Calculated properties

Compound  Space group  Case  Theory  Result
CuPS5Ti  P-1, No. 2  -  r2SCAN+rVV10  pressure derivative of the band gap -18.2 meV/GPa; theoretical band gap volume deformation potential 0.40 eV; theoretical direct-gap volume deformation potential aV 0.04 eV; bulk modulus under hydrostatic loading 21.9 GPa
La4RhSb  C2/c, No. 15  121Sb Mössbauer spectrum  r2SCAN  Sb Mössbauer shift δ (w.r.t. InSb) 1.21 mm/s; electric quadrupole interaction parameter eQV_zz for antimony -4.38 mm/s; Vzz at the Sb nucleus 9.98 ×10²¹ V/m²; antimony electric field gradient (EFG) asymmetry parameter 0.01